Within DFT-r2SCAN, ZnInAlS4 (space group I-4) is found to have a total (electronic + ionic) dielectric constant of 8.3.
Within r2SCAN+U, cubic zirconium pyrovanadate (space group Pa-3) is found to have a modulus of elasticity in shear of 32 GPa and a Young modulus of 84 GPa.
Within DFT-r2SCAN, a (10-11) slab of dinickel silicide (space group P-62m) (NSP calculation) is found to have a workfunction of 4.70 eV. When Ni2Si (Pnma) is measured, the work function is 4.94 eV.
Within DFT-r2SCAN, Fe6Co (space group R-3m) is found to have an enthalpy of formation of -0.07 eV/atom.